Simulation summary

With r²SCAN, we obtain for As4Pd4Sr3 [Pmmm] an average volume per atom of 22 Å³ per atom.
Calculations on AlGeO3 [P-31m] with r²SCAN yield a volumetric mass density of 4.21 g cm⁻³, an energy above the convex hull of competing phases of 19 meV/atom and an E_coh of 5.66 eV atom⁻¹.
With r²SCAN, we obtain for a (0 6 1)-oriented surface of Hf3Ni2Zr2 [Cmmm] (non-spin-polarized) a work function Φ of 3.9 eV.
With HSE, we obtain for Ca4H6O [P63mc] a calculated min. direct gap of 4.55 eV, a volumetric mass density of 1.94 g cm⁻³ and an energy above the convex hull of competing phases of 72 meV/atom.